Computed values

1. rhombohedral Al1 Ca1 Ga1 Ir1 in R3m, no. 160: OFR2 average DOS within approximately ±0.2 eV of the Fermi level 0.380 states/eV per atom, mean Fermi speed 5.632 10⁵ m/s
2. orthorhombic Rh2 Ta1 in Cmmm, no. 65: HSEsol+SOC average DOS within approximately ±0.2 eV of the Fermi level 0.305 states/eV per atom